compound; space group; system; functional; theoretical smallest direct gap [eV]
Cs2SrSnGeTe4; Cm, monoclinic; -; AM05; 0.924
PbSrPBr; R3m, rhombohedral; +1.5% uniaxial strain along [1-100], other dimensions held; vdW-DF-cx; 1.464
As2SSe2; C2/m, monoclinic; at 0.5 GPa; HSE06+D3(BJ); 1.246
Ge2H2Cl4; P21/c, monoclinic; -; EV93; 4.581